First-principles data

formula; space group; case; theory; remark; result
a-SiO2 surface, OH coverage 4.1 nm⁻²; -; "reaction O-H* + O-HfCl3* → (O)2HfCl2* + HCl (later ligand exchange; following O-H* + HfCl4 → O-HfCl3* + HCl; the grafted Hf is bonded to one O and one OH of the surface), periodic surface cell, 1.45 nm²"; transition-state theory on rev-vdW-DF2//r2SCAN+rVV10; "r2SCAN+rVV10 missed its lab check on barriers; a higher saddle may lie on the way; one patch of a glass that a learned potential made; the products lie above the transition state"; "lg(k/s⁻¹) at 100 °C 8.6; lg(k/s⁻¹) at 200 °C 9.7; lg(k/s⁻¹) at 300 °C 10.5; lg(k/s⁻¹) at 400 °C 11.0"
water impurity in amorphous InGaZnO4 (one extra H2O, in molecular form or as two OH groups); -; at a site beside a void where it rests at charge 0 as two hydroxyls, with O bonded to Ga at 1.87 Å, In at 2.23 Å, and O bonded to Zn at 1.99 Å, In at 2.12 Å, Fermi level at the conduction band minimum, against water vapour; HSE06 (relaxed in HSE06); "a learned potential made the glass; not checked against measurements, and a related check on crystals missed; without dispersion; one site in one model"; formation energy in charge state 0 -0.74 eV
hydroxyl-covered (0001) face of alpha-Al2O3 bearing 15.3 bridged OH groups per square nanometre; -; "surface O atom (bonded to 2 Al, and to Mo of the adsorbate; level with the adsorbate-free surface's top heavy atom; one of 3 alike) beside the adsorbed product of the step O-H* + (O)2MoF4* → (O)3MoF3* + HF (earlier: MoF6 binds at O-H and loses F as HF, then the grafted group loses F as HF to another O-H), adsorbed at an areal density of 0.73/nm²"; HSE06 ΔSCF on r2SCAN+rVV10 geometries; "its lab check passed, but had no case like this; the product may have lower forms"; "O 1s XPS binding energy referred to the vacuum level of the surface before adsorption and calibrated to a single measured peak 534.98 eV; ΔBE(O 1s) vs. the substrate peak 0.83 eV"
Cu adatom on CuAl(11-1) (C2/m, Al termination); -; β = 125° unit cell, top atoms displaced to the lowest-energy structure found in the original surface cell; r2SCAN meta-GGA; "not checked against measurements; its lowest form is Cu on Al's site plus Al adatom; a lower form of the defect may exist; this form of the face wouldn't be stable in equilibrium; the path runs obliquely to this direction"; "Vineyard hopping prefactor ν across [1-10] 55 THz; ν_imag at the saddle point (magnitude), across [1-10] 2.1 THz"
Mo; #229; randomly placed interstitial C atoms, concentration of 6.0 per 100 host sites; r2SCAN on PBEsol geometries; -; density of states at the Fermi level 0.62 states/(eV atom)
isolated neutral Rb–Ru atom pair; -; pair energy minus the sum of the isolated-atom energies, lowest state found; scalar-relativistic ωB97M-V; not checked against measurements; "E_int at R = 2.2 Å 0.148 eV; E_int at R = 2.4 Å -0.404 eV; E_int at R = 2.6 Å -0.815 eV"
gas-phase dissociative ionization e⁻ + Cu(NH2)(acac) → Cu(acac) + NH2⁺ + 2 e⁻; -; acac: acetylacetonato; ωB97M-V//ωB97X-D3(BJ); "not checked against measurements; the double hybrid and the other functionals disagree"; thermochemical threshold Eth(0 K) 13.46 eV
AlN(10-10), with one OH on each top Al and one H on each top N, after adsorbing 6.5 HCl per nm²; -; removal of one surface atom as NH3(g), 0.93 nm^2 surface supercell; HSE06//r2SCAN+rVV10; "not checked against measurements; a rebuilt layer, which a real surface needn't reach; an upper bound; the starting surface has a lower form"; energy cost of removal at the easiest site found, with any ligands abstracted from the surface 1.63 eV
In-Ga-Zn oxide (amorphous, 10:1:1 metal atomic ratio); -; "O atom (bonded to 3 In and 1 Ga; 3.37 Å from the defect) at an O vacancy holding one H (charge -1; as H on metal; the missing O was bonded to 3 In and 1 Zn; nearest metals In at 1.7 Å, In at 2.0 Å, In at 2.3 Å, In at 3.5 Å and In at 3.9 Å)"; LAK on r2SCAN geometries; "such values missed their lab check; a learned potential made the glass; it may ionize in a larger cell; metals trap two of the electrons, and in HSE06 such forms are almost never as stable as charge +1"; ¹⁷O QCC (C_Q) 3.68 MHz
the aqueous conversion of [Zr(OH)(H2O)6]³⁺ (capped octahedral, singlet) to [Zr(OH)(H2O)7]³⁺ (dodecahedral, singlet); -; balanced by liquid water; ωB97M-V/SMD//B3LYP-D4 with 12 explicit outer waters and a learned potential's vibrations; "not checked against measurements; unsure by about 10 kJ/mol; a structure keeps a stray imaginary mode"; standard-state Gibbs free energy change (25 °C) 31.0 kJ mol⁻¹
polar orthorhombic ZrO2 (space group 29) with a cation-site Ti fraction of 3.12%; -; stress-free, Zr31TiO64 SQS supercell, one configuration; r2SCAN+rVV10; -; "volume/cation 33.75 Å^3; average polar anion displacement relative to the fluorite structure 0.285 Å"
the reactant complex of the gas-phase reaction HfCpCl3 + cyclo[OSiH2OSiH2] → Hf(OSiH2OSiH2(cyclo[CHCHCHCHCH]))Cl3; -; "singlet; second reactant: a molecular model of a siloxane ring of two Si; surface modeled: silica"; r2SCAN-D4//ωB97X-D3(BJ); not checked against measurements; H(298 K) − ΣH(free reactants, 298 K) -65.0 kJ mol⁻¹
vacancy-compensated Gd-doped Pca2₁ HfO2, Gd on 6.25% of cation sites and vacancies on 1.56% of O sites; -; cell relaxed to zero stress, single Hf30Gd2O63 SQS, all units switched together via the tetragonal structure; DFT (PBEsol); "not checked against measurements; the tetragonal structure is distorted"; "ΔEsw (switching barrier) 64.3 meV per formula unit; reaction energy of polarization switching, E_final − E_initial, without dopant rearrangement 20.8 meV per formula unit; Ps = ΔP/2 along the c axis 49.4 μC cm⁻²"
an isolated pair of neutral F and Mg atoms; -; lowest electronic state found, relative to the separate atoms; scalar-relativistic Hartree-Fock; not checked against measurements; E_int at R = 1.5 Å -2.495 eV
amorphous HfO2 with 6.7×10¹⁴ OH/cm²; -; "reaction O-H* + HfCl4 → O-HfCl3* + HCl at a full inhibitor layer of trimethoxy(phenyl)silane (bound by SiPh(OMe)3 + H* → SiC8H11O2* + CH4O; 2.5 per nm²), 1.19 nm² slab cell, gas phase at 10 Pa"; transition-state theory on rev-vdW-DF2//r2SCAN+rVV10; "not checked against measurements; an unconfirmed saddle; one patch of a glass that a learned potential made; other bonds change too; with estimated vibrations"; "Arrhenius activation energy referenced to the adsorbed state at 250 °C 1.36 eV; log10 of the surface reaction rate constant relative to the adsorbed state, k in s⁻¹, T = 250 °C 0.0; log10 of the reverse rate constant in s⁻¹ at 250 °C 8.8; log10 of the reaction probability per surface collision at 250 °C -12.0"
the reaction Rh(hfac)* + O* → Rh* + CF3C(O)2CHC(CF3)O* on Rh(111); -; hfac: hexafluoroacetylacetonate; r2SCAN+rVV10//rev-vdW-DF2; "the same calculation in rev-vdW-DF2 missed its lab check; the saddle is only one stage's, and another may be higher; DFT didn't follow the whole path; the slab's lower magnetic state isn't used"; barrier height from the separately adsorbed reactants 1.60 eV
gas-phase dissociative ionization e⁻ + AsH2(NEt2) → AsH2 + NEt2⁺ (rearranged) + 2 e⁻; -; -; PBE0-D3(BJ)//ωB97X-D3(BJ); not checked against measurements; thermochemical threshold Eth(0 K) 7.28 eV
a-Si:H supercell of composition H12Si108 (hydrogen atomic fraction 10%); -; reaction Si-H + HF → Si-F + H2 of one molecule with one Si-H bond, at one 1.49 Å bond picked for a low transition state, with the attacked Si bonded to H at 1.49, H at 1.49, Si at 2.30 and Si at 2.30 Å, and the leaving H to Si at 1.49 Å, the 1st of 2 such; transition-state theory on r2SCAN+rVV10; "not checked against measurements; a learned potential made the glass; other bonds change too; may be several orders of magnitude too high; the highest of 2 saddles; no tunnelling or back reaction"; common logarithm of the rate constant in s⁻¹ at T = 25 °C, given a molecule neighboring the bond -9.9
gaseous SbH2(SiH3); -; name: dihydrido(silyl)antimony; ωB97X-D3(BJ); -; "Sb–H interatomic distance (central atom to ligand) 1.700 Å; d(Sb–Si) 2.539 Å; H–Sb–H angle 92 deg; bond angle ∠(H–Sb–Si) 92 deg"
atomic Cl on the Al/Sc-terminated Al3Sc(111) surface; -; 1.1 Cl atoms/nm², most stable site; rev-vdW-DF2; -; "Cl height above the topmost atoms of the clean surface 1.78 Å; shortest Cl–Al distance 2.46 Å; shortest Cl–Sc distance 2.54 Å; QTAIM charge of Cl -0.82 e"
diamond cubic Si; #227; nearest-neighbor Zn_Si–Zn_Si pair, charge +1, spin 1/2, about C2h symmetry, nucleus: Si with 3 Si at 2.33 to 2.36 Å and 1 Zn at 2.41 Å, 4.05 Å from the atom with the most spin, mean of 4 alike; r2SCAN on HSE06 geometries; "probably depends on the cell's size; sensitive to the k-mesh"; N↑ − N↓ in the atom's Voronoi cell 0.029 electrons
intermediate of the gas-phase oxidative addition RhCp + H2 → RhH2Cp; -; multiplicity = 3, bonds present: both old and new; ωB97M-V//ωB97X-D3(BJ); not checked against measurements; H(298 K) − ΣH(free reactants, 298 K) -67.5 kJ mol⁻¹
gas-phase reaction TiCl3(OSiMe3) → TiCl3 + OSiMe3; -; -; a collision-limit estimate on ωB97M-V//PBE0-D3(BJ); "not checked against measurements; unsure, as CCSD(T) disagrees"; "log10 of an upper bound on the high-pressure rate constant in s⁻¹ at 200 °C -30.7; log10 of an upper bound on the high-pressure rate constant in s⁻¹ at 300 °C -22.1; log10 of an upper bound on the high-pressure rate constant in s⁻¹ at 400 °C -16.0"
polar orthorhombic (Pca21) Hf0.5Zr0.5O2 with Ba on 3.12% of the cation sites and compensating vacancies on 1.56% of the O sites; -; (001) film at -3% biaxial strain, one quasi-random Zr16Hf15BaO63 cell, single domain, axis 1 the long one and 3 along the polarization as counted from fluorite; DFT-LDA; not checked against measurements; "stiffness tensor element c11 463 GPa; stiffness tensor element c22 364 GPa; stiffness tensor element c33 404 GPa; stiffness tensor element c23 149 GPa; stiffness tensor element c13 155 GPa; stiffness tensor element c12 216 GPa"
α-MoSi2; I4/mmm; vacancy of Mo; r2SCAN meta-GGA; not checked against measurements; "relaxation volume ΔV_rel -3.1 Å^3; strain derivative of the formation energy under tensile biaxial strain in the (001) plane 103 meV/%; strain coefficient of the formation energy for uniaxial stress along [100], tension positive 39 meV/%"
inward migration of atomic oxygen at the (110) surface of tantalum; -; 1.6 O atoms/nm², from the lowest-energy site within 2.15 Å below the surface to the lowest-energy site at a depth of 2.15–4.3 Å; r2SCAN+rVV10 on rescaled rev-vdW-DF2 geometries; -; ZPE-uncorrected overall barrier 0.93 eV
B32 GaLi; -; -; PBEsol + Boltzmann transport with electron-phonon scattering; the same calculation in r2SCAN missed its lab check on Hall coefficients for a constant mean free path; "normal Hall coefficient at 295 K (low field, negative for n-type conduction) 58.8 ×10⁻¹⁰ m³/C; lattice-scattering-limited Hall mobility at 295 K 160 cm²/Vs"
a-Si3N4 surface bearing 4.3 NH2 groups and 4.3 NH groups per nm²; -; "reaction [C11H19O2]* + Ru(tmm)(CO)3 → [C11H19O2]Ru(tmm)(CO)2* + CO (Ru(tmm)(CO)3 = tricarbonyl(trimethylenemethane)ruthenium) at a full inhibitor layer of 2,2,6,6-tetramethyl-3,5-heptanedione (enol) (bound by Hthd + NH2* → C11H19O2* + NH3; 1.7 per nm²), less one molecule per cell,, simulation cell cross-section 1.16 nm²"; HSE06-D3(BJ)//r2SCAN+rVV10; "not checked against measurements; an unconfirmed saddle; its edge-sharing tetrahedra may be unusually reactive; one patch of a glass that a learned potential made; the reference layer relaxed to a lower form; the slab has a lower form"; "ETS − E(separated reactants) 1.53 eV; activation energy Ea referenced to the adsorbed state 2.32 eV"
isolated Ir atom on suspended single-layer h-BN containing a V_B, strained 4% biaxially in tension; -; at its final position after adsorption; r2SCAN+rVV10; -; "atoms-in-molecules (AIM) charge on Ir 0.91 e; Ir magnetic moment (Hirshfeld) 0.00 μ_B; total magnetization 0 μ_B; nearest-neighbor Ir–N distance 1.91 Å"
InSb; #216; Ca on In's site at the intrinsic stacking fault on (111), charge state -1, relative to its bulk site on the lower-energy side of the polar fault; PBEsol on rescaled r2SCAN geometries (VASP); "not checked against measurements; uncertain by about 0.005 eV from the potential step across the fault"; "E_seg (hexagonal stacking, 0.5 Å from the fault midplane toward the cation face) -0.088 eV; relative energy of the site in a hexagonally stacked layer 3.3 Å from the fault centre towards the anion-terminated face -0.063 eV"
BuSH adsorbed on Ru(0001), with a full layer of H in fcc hollows; -; intact molecule, surface coverage 0.99 nm^-2; r2SCAN+rVV10; -; shortest non-bonded adsorbate S to surface Ru distance 3.35 Å
Mg adatom on free-standing single-layer hexagonal BN with a four-atom vacancy (one N plus its three nearest neighbours) whose 6 rim atoms are singly H-terminated; -; -; RPBE on r2SCAN+rVV10 geometries; not checked against measurements; barrier to cross the sheet from its landing position 2.01 eV